First-principles data

DFT (r2SCAN) predicts that an O atom (bonded to 3 Ga; 2.76 Å from the defect) at interstitial H (charge -1; as H on metal; nearest metals In at 1.8 Å, In at 2.1 Å, In at 3.1 Å, Ga at 3.3 Å and Ga at 3.3 Å) in a-InGaO (In:Ga = 1:1) (remark: not checked against measurements; a learned potential made the glass; usually not the lowest form at this charge; includes a lasting rearrangement of the glass; without the cell's charged background, about 0.2 eV higher per unit of positive charge; with the core hole its sign may differ) has an initial-state O 1s core-level binding energy shift relative to the O average in the defect-free film of 0.05 eV and a ΔE_B(O 1s, initial state) with respect to the same site in the defect-free cell of -0.06 eV.
DFT (r2SCAN) predicts that an O atom (bonded to 2 Ga and 1 Zn; 2.94 Å from the defect) at an O vacancy holding two H (charge +2; as one H on metal and a hydroxyl; the missing O was bonded to 2 Ga and 1 Zn; nearest metals Ga at 1.8 Å, Ga at 1.9 Å, Zn at 3.2 Å, Ga at 3.4 Å and Ga at 3.5 Å) in a-GaZnO (Ga:Zn = 2:1) (remark: not checked against measurements; a learned potential made the glass; without the cell's charged background, about 0.2 eV higher per unit of positive charge; with the core hole its sign may differ) has an initial-state O 1s core-level binding energy shift relative to the O average in the defect-free film of 0.20 eV and a ΔE_B(O 1s, initial state) with respect to the same site in the defect-free cell of 0.23 eV.
DFT (r2SCAN) predicts that an O atom (bonded to 4 In; 3.66 Å from the defect) at interstitial H (charge +1; as a hydroxyl; nearest metals In at 2.4 Å, In at 2.4 Å, In at 2.8 Å, In at 2.9 Å and In at 2.9 Å) in a-InGaO (In:Ga = 3:1) (remark: not checked against measurements; a learned potential made the glass; without the cell's charged background, about 0.2 eV higher per unit of positive charge; with the core hole its sign may differ) has an initial-state O 1s core-level binding energy shift relative to the O average in the defect-free film of 0.45 eV and a ΔE_B(O 1s, initial state) with respect to the same site in the defect-free cell of 0.31 eV.
DFT (r2SCAN) predicts that an O atom (bonded to 3 In and 1 Zn; 2.32 Å from the defect) at an O vacancy (charge 0; the missing O was bonded to 3 In; nearest metals In at 2.3 Å, In at 2.3 Å, In at 2.4 Å, In at 2.8 Å and In at 3.2 Å) in a-InZnO (In:Zn = 5:1) (remark: not checked against measurements; a learned potential made the glass; with the core hole its sign may differ) has an initial-state O 1s core-level binding energy shift relative to the O average in the defect-free film of 0.79 eV and a ΔE_B(O 1s, initial state) with respect to the same site in the defect-free cell of -0.03 eV.
DFT (r2SCAN) predicts that an O atom (bonded to 4 In; to 3 In without the defect; 3.75 Å from the defect) at interstitial H (charge +1; as a hydroxyl; nearest metals Ga at 2.7 Å, Ga at 2.7 Å, In at 2.8 Å, In at 2.8 Å and In at 3.0 Å) in non-crystalline In–Ga–Zn oxide with [In]:[Ga]:[Zn] = 4:1:1 (remark: not checked against measurements; a learned potential made the glass; without the cell's charged background, about 0.2 eV higher per unit of positive charge; with the core hole its sign may differ) has an initial-state O 1s core-level binding energy shift relative to the O average in the defect-free film of -0.15 eV and a ΔE_B(O 1s, initial state) with respect to the same site in the defect-free cell of 0.38 eV.
DFT (r2SCAN) gives an O atom (bonded to 1 Ga and 2 Zn; 3.08 Å from the defect) at an O vacancy (charge 0; the missing O was bonded to 1 Ga and 3 Zn; nearest metals Zn at 1.6 Å, Ga at 1.6 Å, Zn at 1.8 Å, Ga at 3.0 Å and Zn at 3.0 Å) in amorphous Ga-Zn oxide (Ga:Zn = 1:1) (remark: not checked against measurements; a learned potential made the glass; with the core hole its sign may differ) an initial-state O 1s core-level binding energy shift relative to the O average in the defect-free film of -0.41 eV and a ΔE_B(O 1s, initial state) with respect to the same site in the defect-free cell of -0.03 eV.
DFT (r2SCAN) gives an O atom (bonded to 2 In and 2 Zn; 2.82 Å from the defect) at an O vacancy holding one H (charge -1; as H on metal; the missing O was bonded to 3 In; nearest metals In at 1.9 Å, In at 2.2 Å, In at 2.2 Å, Zn at 3.5 Å and Zn at 3.5 Å) in non-crystalline In–Ga–Zn oxide with [In]:[Ga]:[Zn] = 3:1:2 (remark: not checked against measurements; a learned potential made the glass; it may ionize in a larger cell; metals trap two of the electrons, and in HSE06 such forms are almost never as stable as charge +1; includes a lasting rearrangement of the glass; without the cell's charged background, about 0.2 eV higher per unit of positive charge; with the core hole its sign may differ) an initial-state O 1s core-level binding energy shift relative to the O average in the defect-free film of 0.30 eV and a ΔE_B(O 1s, initial state) with respect to the same site in the defect-free cell of -0.05 eV.
DFT (r2SCAN) gives an O atom (bonded to 2 In and 2 Zn; 2.59 Å from the defect) at interstitial H (charge -1; as a hydroxyl; nearest metals Zn at 2.4 Å, Ga at 2.4 Å, In at 2.7 Å, Zn at 2.8 Å and Zn at 2.8 Å) in non-crystalline In–Ga–Zn oxide with [In]:[Ga]:[Zn] = 1:3:2 (remark: not checked against measurements; a learned potential made the glass; metals trap two of the electrons, and in HSE06 such forms are almost never as stable as charge +1; without the cell's charged background, about 0.2 eV higher per unit of positive charge; with the core hole its sign may differ) an initial-state O 1s core-level binding energy shift relative to the O average in the defect-free film of -0.09 eV and a ΔE_B(O 1s, initial state) with respect to the same site in the defect-free cell of 0.10 eV.
DFT (r2SCAN) gives an O atom (neighbours Ga at 1.92 Å (which has 4 O), In at 2.10 Å (6 O), In at 2.13 Å (5 O); 2.61 Å from the defect) at interstitial H (charge -1; as H on metal; nearest metals Ga at 1.6 Å, In at 2.9 Å, In at 3.1 Å, Zn at 3.2 Å and In at 3.3 Å) in amorphous In-Ga-Zn oxide (In:Ga:Zn = 10:1:1) (remark: not checked against measurements; a learned potential made the glass; the structure isn't a minimum in HSE06; usually not the lowest form at this charge; without the cell's charged background, about 0.2 eV higher per unit of positive charge; with the core hole its sign may differ) an initial-state O 1s core-level binding energy shift relative to the O average in the defect-free film of -0.12 eV and a ΔE_B(O 1s, initial state) with respect to the same site in the defect-free cell of -0.51 eV.
DFT (r2SCAN) predicts that an O atom (bonded to 4 In; 3.51 Å from the defect) at interstitial H (charge -1; as H on metal; nearest metals In at 2.1 Å, In at 2.2 Å, In at 2.4 Å, In at 2.5 Å and In at 3.2 Å) in In2O3 (amorphous) (remark: not checked against measurements; a learned potential made the glass; usually not the lowest form at this charge; includes a lasting rearrangement of the glass; without the cell's charged background, about 0.2 eV higher per unit of positive charge; with the core hole its sign may differ) has an initial-state O 1s core-level binding energy shift relative to the O average in the defect-free film of 0.00 eV and a ΔE_B(O 1s, initial state) with respect to the same site in the defect-free cell of -0.24 eV.
DFT (r2SCAN) gives an O atom (bonded to 1 In and 2 Ga; 3.57 Å from the defect) at an O vacancy (charge 0; the missing O was bonded to 1 In and 2 Ga; nearest metals Ga at 1.3 Å, In at 1.9 Å, Ga at 2.0 Å, Zn at 3.3 Å and Ga at 3.4 Å) in non-crystalline In–Ga–Zn oxide with [In]:[Ga]:[Zn] = 1:4:1 (remark: not checked against measurements; a learned potential made the glass; with the core hole its sign may differ) an initial-state O 1s core-level binding energy shift relative to the O average in the defect-free film of -0.10 eV and a ΔE_B(O 1s, initial state) with respect to the same site in the defect-free cell of -0.06 eV.
DFT (r2SCAN) gives an O atom (bonded to 3 Ga; 3.58 Å from the defect) at an O vacancy (charge +2; the missing O was bonded to 1 In and 2 Ga; nearest metals In at 2.3 Å, Ga at 2.5 Å, Ga at 2.9 Å, Ga at 3.1 Å and Ga at 3.3 Å) in amorphous In-Ga oxide (In:Ga = 1:5) (remark: not checked against measurements; a learned potential made the glass; includes a lasting rearrangement of the glass; without the cell's charged background, about 0.2 eV higher per unit of positive charge; with the core hole its sign may differ) an initial-state O 1s core-level binding energy shift relative to the O average in the defect-free film of 0.10 eV and a ΔE_B(O 1s, initial state) with respect to the same site in the defect-free cell of -0.53 eV.